{"compound": "TiN(111) terminated by a full NH layer at the next N lattice sites", "system": "reaction N-H* + ZnEt2 → N-ZnEt* + C2H6 (first ligand exchange), 0.93 nm² surface cell", "method": "r2SCAN+rVV10", "bond distance of the new Zn-N bond in the product state [Å]": 1.93}